Calculated properties

the reaction Rh(acac)(cod)(g) + 22 HCOOH(g) → Rh(s) + 35 CO(g) + 41/2 H2(g) + 11 H2O(g) (acac: acetylacetonate, cod: 1,5-cyclooctadiene) was studied in ωB97M(2) with measured sublimation enthalpies (remark: the same calculation in ωB97M-V missed its lab check), where its reaction enthalpy at 298 K equals 22.36 eV.
the reaction WOF4(g) + 3 HCOOH(g) → W(s) + 3 CO2(g) + H2O(g) + 4 HF(g) was studied in ωB97M-V with measured sublimation enthalpies (remark: this method missed its lab check), where its reaction enthalpy at 298 K equals 0.98 eV.